In7Te10 (space group R32)
functional: r2SCAN+rVV10
computed least direct gap: 1.37 eV
computed band gap with spin-orbit coupling: 1.24 eV

TaLaCa2O6 (space group Pc)
functional: DFT (r2SCAN)
computed least direct gap: 4.72 eV
computed band gap with spin-orbit coupling: 4.53 eV